Computed values

crystal & space group & case & functional & remark & result \\
\hline
Rb$_2$MgO$_2$ & Ibam, orthorhombic & - & hybrid DFT (HSE06) & - & calculated lowest direct bandgap 4.52 eV; calculated band gap with SOC 4.11 eV \\
ScPt$_8$ & I4/mmm, tetragonal & neutral missing platinum atom (VPt), Pt-rich growth conditions & DFT (PBEsol) & - & energy of formation 1.22 eV \\
VPt$_8$(110) slab & I4/mmm, tetragonal & - & DFT (r2SCAN) & - & work function φ 5.44 eV \\
Y2Ge & P-62m & no spin & DFT (r2SCAN) & - & mass density 5.38 g/cc; energy of cohesion 4.76 eV atom⁻¹; total DOS at the Fermi energy 1.236 per eV per atom \\
Ag$_2$HgGeSe$_2$S$_2$ & C2, monoclinic & - & DFT (r2SCAN) & - & electronic dielectric permittivity ε$_{el}$ (r2SCAN meta-GGA) 8.83 \\
Ag$_{16}$Hg$_8$CrSn$_7$Se$_8$S$_{24}$ & Cm, monoclinic & - & r²SCAN+rVV10 & the magnetic order is undecided & net spin moment 0.03 μB/atom \\
Y$_3$AlO$_6$ & Cmc2$_1$, orthorhombic & - & r²SCAN+rVV10 & - & shear modulus μ 72 GPa; E 188 GPa \\
RbTbO$_2$ & R$\bar{3}$m, rhombohedral & - & hybrid DFT (HSE06) & 4f levels left out & calculated bandgap energy 5.04 eV \\
KP$_3$O$_8$ & P$\bar{3}$, trigonal & - & DFT (r2SCAN) & - & formation energy per atom -2.25 eV atom⁻¹ \\
La$_3$In$_2$Ga$_3$O$_{12}$ & Ia$\bar{3}$d, cubic & - & r²SCANh & - & calculated lowest direct bandgap 4.38 eV; mass density 6.43 g/cc; E$_{compound}$ − E$_{competing}$ phases -23 meV/atom \\
Rb3GdBr6 & C2/c & - & DFT (r2SCAN) & - & mass density 3.88 g/cc; E$_{compound}$ − E$_{competing}$ phases -9 meV/atom; energy of cohesion 3.52 eV atom⁻¹ \\
ZrCuSn$_2$(113) slab & P4/nmm, tetragonal & - & DFT (r2SCAN) & - & surface energy σ 1.12 J/m² \\
Mg36RuIr17 & P4/mmm & - & DFT (r2SCAN) & - & volume 16.5 Å³/atom \\
dinickel germanide (Ni$_2$Ge) & Pnma, orthorhombic & - & DFT (r2SCAN) & - & net spin moment 0.00 μB/atom \\
NiIr$_3$Si$_2$ & P$\bar{4}$m2, tetragonal & oxygen interstitial defect (O$_{\mathrm{i}}$) & DFT (r2SCAN) & - & O binding energy (one added atom) -0.02 eV; excess volume of the cell with one added O atom over the pristine cell 9.6 Å³; change in total magnetic moment of the cell on adding one O atom 0.00 μB \\
Bi$_3$FeO$_6$(110) slab & Cmc2$_1$, orthorhombic & - & the study of adsorption in HSE06+D4 (starting from r²SCAN's structures) & - & HSE06+D4 adsorption energy of hydrogen -0.57 eV \\
BiAlSe$_3$ & Cmc2$_1$, orthorhombic & - & G0W0 from r²SCAN (with r²SCAN's spin-orbit coupling added) & - & calculated E$_g$^dir (G0W0+SOC) 2.12 eV; calculated difference between the direct and fundamental band gaps (G0W0+SOC) 0.20 eV \\
Hf$_4$RuCu(102) slab & P4/mmm, tetragonal & - & DFT (r2SCAN) & - & surface energy σ 2.14 J/m² \\
ThAu2Al2 & I4/mmm & - & DFT (r2SCAN) & - & mass density 11.09 g/cc; E$_{compound}$ − E$_{competing}$ phases 89 meV/atom; energy of cohesion 4.68 eV atom⁻¹; total DOS at the Fermi energy 0.39 per eV per atom \\
GdHg & Pm$\bar{3}$m, cubic & - & DFT (r2SCAN) & - & formation energy per atom -0.55 eV atom⁻¹ \\
NbAlB$_4$ & P6/mmm, hexagonal & - & r²SCAN+rVV10 & - & net spin moment 0.00 μB/atom \\
Hf$_2$Te & C2/m, monoclinic & - & DFT (PBEsol) & - & shear modulus μ 44 GPa; E 112 GPa \\
Nb$_7$Ni$_6$ μ phase & - & - & DFT (r2SCAN) & the magnetic order is undecided & largest local moment 0.19 μB; spontaneous magnetization 0.08 T; Fermi-level spin polarization magnitude 19 %; ferromagnetic stabilization energy relative to the lowest competing magnetic order 0.0 meV per magnetic atom \\
Bi2Ti2O7 & Fd-3m & - & DFT (r2SCAN) & - & bulk modulus 190 GPa \\